- Gd,Si-codoped polar orthorhombic (Pca2_1) Hf0.5Zr0.5O2 with Gd on 12.5% and Si on 6.25% of the cation sites and compensating vacancies on 3.12% of the O sites, zero external stress, random alloy modelled by one Hf13Zr13Gd4Si2O62 SQS: r2SCAN+rVV10 (remark: a more distorted form of the stress-free polar phase is lower) calculated density 7.882 g/cc, effective frequency of the polar lattice vibrations 281 1/cm
- fourth transition state in the aqueous cleavage of the Ge-O bond of Ge(OH)F2-OSiH3 (a cluster model of SiGe's oxide) by HF, 3 further explicit waters, etchant at 1 mol/L, associative path; at this point: Ge-O breaks: ωB97M-V/SMD//B3LYP-D4 Wiberg bond index of the Ge–O bond to the leaving group 0.05, net atomic charge of the germanium centre from intrinsic atomic orbitals 1.87 e, partial charge on the leaving oxygen from intrinsic atomic orbital analysis -0.91 e
- wurtzite GaN in P63mc, Ca on Ga's site next to Mg on Ga's site, charge 0, spin 1, about C1 symmetry, nucleus: N with 3 Ga at 1.95 to 1.99 Å and 1 Ca at 2.27 Å, 3.85 Å from the atom with the most spin: hybrid DFT (HSE06) ¹⁴N principal hyperfine coupling constant (smallest in magnitude) -4.03 MHz, ¹⁴N A-tensor eigenvalue of intermediate magnitude -4.07 MHz, ¹⁴N HFC tensor principal value of greatest magnitude 48.8 MHz, part of the ¹⁴N hyperfine constant a_iso due to core-electron spin polarization -17.9 MHz
- cubic yttrium(III) oxide, complex formed by a substitutional calcium impurity at the yttrium site and a substitutional nitrogen impurity at the oxygen site, charge +1, C1 symmetry, atom: the defect's N, with 1 O, 1 Ca and 2 Y as neighbours: DFT (r2SCAN) largest principal self-force constant with all other atoms frozen 28.5 eV/Å², on-site IFC (intermediate axis, other atoms fixed) 6.68 eV/Å², on-site force constant along the softest direction (all other atoms fixed) 3.42 eV/Å²